[PBEsol on HSE06 geometries] wurtzite AlN, yttrium–hafnium complex (Y_Al–Hf_Al), charge -1, spin 1, about Cs symmetry, nucleus: Al with 4 N at 1.82 to 1.90 Å, 5.47 Å from the atom with the most spin, mean of 2 alike (remark: the sign means little, as η is near 1): aluminum-27 nuclear quadrupole coupling eQV_zz/h = -4.14 MHz
[PBEsol on HSE06 geometries] α-Al2O3 in R-3c, #167, magnesium–hafnium complex (Mg_Al–Hf_Al), charge +1, spin 1/2, about C1 symmetry, nucleus: Al with 6 O at 1.81 to 2.00 Å, 1.84 Å from the atom with the most spin: aluminum-27 nuclear quadrupole coupling eQV_zz/h = -3.91 MHz, integrated spin magnetization in the atom's Voronoi volume = -0.004 electrons